Computed values

Within DFT (PBEsol), PtCu (space group #51) is found to have a formation energy of -0.09 eV/atom. Rb2SrOsO6 (space group #225) was studied in DFT (PBEsol), where its formation energy equals -1.73 eV/atom. Within SevenNet-l3i5 (machine-learned potential), ZnSiSe3 (space group #148) is found to have a formation energy of -0.35 eV/atom. Within PET-OMat-S (machine-learned potential), K3SH (space group #221) is found to have a formation energy of -0.64 eV/atom. ScBiSe (space group #139) was studied in SOGGA11, where its formation energy equals -0.99 eV/atom. Within PBEsol+D3(BJ), MgHg3S2Te2 (space group #38) is found to have a formation energy of -0.35 eV/atom. Within r2SCAN meta-GGA, AgZn2InS4 (space group I-42m) is found to have a formation energy of -0.78 eV/atom. Mg3Y3AgSi2 (space group #189) was studied in HSE06 hybrid DFT (remark: doubtful: it includes the strain energy of another functional's geometry), where its formation energy equals -0.62 eV/atom.